Task: estimate the SCAN result for Sc2BeP2S (No. 187) (at 6 GPa).
Answer: theoretical band gap 0.41 eV

Q: What does HSEsol give for Na2H2OSe (No. 6) (at 8 GPa)?
A: The theoretical band gap is 3.43 eV.